crystal; space group; functional; energy of formation [eV/atom]
HInO₂; Pmn2₁, no. 31; r2SCAN; -1.58
O₃TiV; R3c, no. 161; r2SCAN+U; -2.89
MnRuBr6; P-31m; r2SCAN+U; -0.69
ReTaTe₄; Pmma, no. 51; PBE; -0.20
AsCsSe₃Sn; R3m, no. 160; r2SCAN+rVV10; -0.58
CaO₃Se; P2₁3, no. 198; PBE; -1.86
AgBrH₃N; P2₁/m, no. 11; r2SCAN+rVV10; -0.42
CsNbO₆Te; Ima2, no. 46; r2SCAN; -2.08
Lu3Ag3Sn2Se8; R-3m; r2SCAN+rVV10; -1.09
MgO₃V; Cmcm, no. 63; PBE; -2.55
B₂O₅Zn₂; C2, no. 5; HSE06; -2.07
Ga₂Ir₃Mn₂Os; P4̄m2, no. 115; r2SCAN; -0.39